HSE06 on r²SCAN+rVV10 geometries run on single GeS sheet adopting the SnS crystal structure, at +2% strain along the armchair axis with the other axis held, relaxed from a polar start (remark: not checked against measurements) finished: valence band maximum relative to the vacuum above (at Γ) = -5.600 eV, conduction band minimum relative to the vacuum above (at 0.75 of the way from Γ to Y) = -3.144 eV
r²SCAN+rVV10 run on (0001)-oriented AlN with three-quarters of a monolayer of fluorine atoms, referenced to the topmost aluminum layer, surface F atom (bonded to Al; 0.2 Å below the adsorbate-free surface's top heavy atom) beside reacted HCl (split into Cl (on Al) and H (on F)), coverage 1.00 per nm² (remark: the slab has an unscreened polarization field; other products may be lower) finished: bond length F-Al = 1.70 Å
r²SCAN run on amorphous oxide with a metal composition of In:Ga:Zn = 10:1:1, In atom (bonded to 5 O at 1.99 to 2.26 Å), defect-free, quenched sample 4 (remark: such values missed their lab check, which had only other elements; a learned potential made the glass) finished: quadrupole coupling C_Q of ¹¹⁵In = -262 MHz, field-gradient asymmetry η = 0.12
ωB97M-V//ωB97X-D3(BJ) run on gas-phase elimination of an atomic oxygen anion from PdO₂⁻ to leave PdO (remark: not checked against measurements; a ground state's spin is unsure; spin-contaminated) finished: dissociation energy at 0 K = 3.81 eV
harmonic transition-state theory on r²SCAN+rVV10//rev-vdW-DF2 run on CH₂NH* → CH₂N* + H* on C49 TiSi₂(021) (Si-terminated, a < c < b setting) (remark: the same calculation in rev-vdW-DF2 missed its lab check on barriers) finished: log10 of the backward rate constant in s⁻¹ (300 °C, per site at unit coverages) = 2.7, log10 of the reaction probability per collision from the gas (300 °C) = 0.0
LAK on r²SCAN geometries run on amorphous Ga2O3, Ga atom (neighbours O at 1.83, 1.84, 1.85 and 1.87 Å; nearest metal Ga at 3.03 Å; 4.59 Å from the defect) at an O vacancy (charge +1; the missing O was bonded to 3 Ga; nearest metals Ga at 1.9 Å, Ga at 2.2 Å, Ga at 2.3 Å, Ga at 3.3 Å and Ga at 3.4 Å) (remark: a learned potential made the glass; this form is never the stable one in HSE06) finished: net s spin on the atom (in its PAW sphere) = 0.003 electrons, net p spin on the atom (in its PAW sphere) = 0.003 electrons, net d spin on the atom (in its PAW sphere) = 0.002 electrons
r²SCAN run on MoSi₂ (I4/mmm), oxygen interstitial (Oᵢ) (remark: not checked against measurements) finished: formation energy relative to that of O's most stable site (extreme Mo-rich limit, where a native defect costs no energy) = 1.33 eV, formation energy relative to that of O's most stable site (extreme Si-rich limit, where a native defect costs no energy) = 3.41 eV, formation energy relative to that of O's most stable site (chemical potentials midway between their two extremes) = 0.46 eV
r²SCAN run on amorphous oxide of In and Ga in the atomic ratio 1:5, O atom (bonded to 1 In and 2 Ga; 3.47 Å from the defect) at interstitial H (charge +1; as a hydroxyl; nearest metals Ga at 2.3 Å, Ga at 2.4 Å, Ga at 2.5 Å, Ga at 2.8 Å and Ga at 3.4 Å) (remark: such values missed their lab check; a learned potential made the glass; includes a lasting rearrangement of the glass) finished: quadrupole coupling C_Q of ¹⁷O = 4.30 MHz, field-gradient asymmetry η = 0.63
RPBE run on W₅Si₃ (I4/mcm), off-center Cl on Si's site, the 4a Si site (remark: not checked against measurements) finished: formation energy relative to that of Cl's most stable site (extreme W-rich limit, where a native defect costs no energy) = 0.40 eV, formation energy relative to that of Cl's most stable site (extreme Si-rich limit, where a native defect costs no energy) = 1.76 eV, formation energy relative to that of Cl's most stable site (chemical potentials midway between their two extremes) = 1.06 eV
LAK on r²SCAN geometries run on amorphous oxide with a metal composition of In:Ga:Zn = 2:1:2, O atom (bonded to 1 In, 1 Ga and 1 Zn; 3.01 Å from the defect) at an O vacancy (charge 0; the missing O was bonded to 1 In, 1 Ga and 1 Zn; nearest metals Ga at 1.5 Å, Zn at 1.6 Å, In at 2.2 Å, Zn at 3.3 Å and Zn at 3.4 Å) (remark: such values missed their lab check; a learned potential made the glass) finished: quadrupole coupling C_Q of ¹⁷O = 4.38 MHz
ωB97M-V//ωB97X-D3(BJ) run on gaseous Cu(OH)(Me-amd), name: (N,N'-dimethylacetamidinato)(hydroxo)copper (remark: not checked against measurements; a ground state's spin is unsure) finished: adiabatic ionization energy = 7.50 eV
HSE06 on r²SCAN geometries run on InGaZnO₄ in the amorphous phase, In atom (bonded to 6 O; 2.95 Å from the defect) at an O vacancy holding one H (charge -1; as H on metal; the missing O was bonded to 2 In and 1 Ga; nearest metals Ga at 2.1 Å, Ga at 2.3 Å, In at 2.6 Å, In at 2.8 Å and In at 3.5 Å) (remark: such values missed their lab check, which had only other elements; a learned potential made the glass; it may ionize in a larger cell; metals trap two of the electrons, and in HSE06 such forms are almost never as stable as charge +1) finished: quadrupole coupling C_Q of ¹¹⁵In = 182 MHz
r²SCAN run on Si, nickel interstitial paired with a substitutional sulfur atom (Niᵢ–S_Si), net spin 0 μB at charge 0 and 1 μB at charge -1, in a metastable form at charge 0 (remark: it has rearranged away from the named sites) finished: mass-weighted displacement ΔQ between the charge states (0/-1) = 1.25 amu^½ Å, largest displacement of an atom between the charge states (0/-1) = 0.08 Å
ωB97M(2)//PBE0-D3(BJ) run on gas-phase reaction Cu(OMe) → Cu + OMe (remark: not checked against measurements) finished: bond dissociation enthalpy at 298 K = 253.0 kJ/mol
r²SCAN+rVV10//rev-vdW-DF2 run on CH₃OH adsorbed on the nitrogen-terminated (10-11) face of epsilon-phase TaN (remark: the same calculation in rev-vdW-DF2 missed its lab check) finished: adsorption energy (negative if bound) = -1.66 eV, formation energy (against CH4(g), H2O(g) and H2(g)) = -0.38 eV
r²SCAN ΔSCF on r²SCAN+rVV10 geometries run on hydroxyl-terminated α-Al₂O₃(0001) at a bridging OH coverage of 15.3 nm⁻², Al atom (in AlHO; bonded to O, and to 3 O of the surface) of the adsorbed product of the step (O)2AlMe* + H2O → (O)2Al(OH)* + CH4 (earlier: AlMe3 monomer binds at O-H and loses Me as CH4, then the grafted group loses Me as CH4 to another O-H), coverage 0.73 per nm² (remark: its lab check passed, but had no case like this; the product may have lower forms) finished: core-level Al 2p3/2 binding-energy shift (relative to the substrate's own line) = 0.27 eV, initial-state part of the Al 2p3/2 shift (relative to the substrate's own line) = -0.31 eV, final-state (screening) part of the Al 2p3/2 shift (relative to the substrate's own line) = 0.58 eV